First-principles data

We ran r2SCAN on Ba2SrAl2SnS9 in #164 and found that its formation energy from the elements is -1.30 eV/atom.

When ScPtAu2 in #123 is calculated with HSE06, the formation energy from the elements is -0.71 eV/atom.

When Sn2ZrS3Te3 in #156 is calculated with mBEEF (remark: doubtful: it includes the strain energy of another functional's geometry), the formation energy from the elements is -0.57 eV/atom.

We ran AM05 on Sr4MgO5 in #87 (remark: doubtful: it includes the strain energy of another functional's geometry) and found that its formation energy from the elements is -2.57 eV/atom.

When BaSrMnZn2As2O2 in #107 is calculated with r2SCAN, the formation energy from the elements is -1.59 eV/atom.

When Co4PtSi5 in #83 is calculated with AM05 (remark: doubtful: it includes the strain energy of another functional's geometry), the formation energy from the elements is -0.52 eV/atom.

We ran HSE06 on Ba2Sc2Sn2O in I4/mmm (remark: doubtful: it includes the strain energy of another functional's geometry) and found that its formation energy from the elements is -1.45 eV/atom.

When Ni2Cu5 in #15 is calculated with r2SCAN, the formation energy from the elements is 0.04 eV/atom.

When Ce2Ni4InSi3 in P-4m2 is calculated with PBEsol, the formation energy from the elements is -0.69 eV/atom.

When Ba3Pb2Si2 in #71 is calculated with PBEsol, the formation energy from the elements is -0.46 eV/atom.

When Y3NiAl3Ge2 in #189 is calculated with r²SCAN-L (remark: doubtful: it includes the strain energy of another functional's geometry), the formation energy from the elements is -0.77 eV/atom.

We ran r²SCAN+D3(BJ)-ATM on Cs2KHSe2O8 in #12 and found that its formation energy from the elements is -1.41 eV/atom.